Simulation summary

Task: estimate the HSE06 result for a sheet of InGaSe2 (remark: doubtful).
Answer: IP 6.56 eV

Q: What does PBEsol give for a two-dimensional (2D) nanosheet of Cd2SSe (remark: doubtful)?
A: The IP is 4.95 eV.

Q: What does PBEsol give for a sheet of Hf4ZrSe10 (+1.2% biaxial strain in its plane)?
A: The IP is 5.59 eV.

Task: estimate the LAK result for a sheet of BiSbI6.
Answer: IP 6.27 eV

Q: What does LDA give for a sheet of Nb2MoWS8 (-1% biaxial strain in its plane)?
A: The IP is 6.18 eV.

Task: estimate the HSE06@PBE result for a two-dimensional (2D) nanosheet of ZrPtS2Se2 (remark: doubtful).
Answer: IP 6.27 eV

Q: What does PBE give for a sheet of AsP?
A: The IP is 4.48 eV.

Task: estimate the HSE06 result for a sheet of MgI2.
Answer: IP 7.29 eV

Task: estimate the r2SCAN result for a sheet of Sb2S3 (+2% uniaxial strain in its plane, at right angles to a shortest lattice vector, other dimensions held).
Answer: IP 5.51 eV

Q: What does r²SCAN+SOC give for a two-dimensional (2D) nanosheet of ZrTe2I2?
A: The IP is 5.42 eV.

Q: What does PBE give for a two-dimensional (2D) nanosheet of Mo2SeS3 (+2.4% uniaxial strain along the shortest lattice vector, other dimensions fixed) (remark: doubtful)?
A: The IP is 5.50 eV.

Task: estimate the PBEsol result for a two-dimensional (2D) nanosheet of PtTe2.
Answer: IP 4.76 eV

Task: estimate the PBEsol result for a two-dimensional (2D) nanosheet of PtO2 (+1.6% in-plane biaxial strain).
Answer: IP 6.90 eV

Q: What does PBE give for a two-dimensional (2D) nanosheet of GeSe?
A: The IP is 4.55 eV.

Task: estimate the r2SCAN result for a two-dimensional (2D) nanosheet of Bi3SbTe6 (+3% in-plane biaxial strain).
Answer: IP 5.55 eV

Task: estimate the r²SCAN+D3(BJ) result for a two-dimensional (2D) nanosheet of SbP (+1.5% in-plane biaxial strain) (remark: doubtful).
Answer: IP 4.63 eV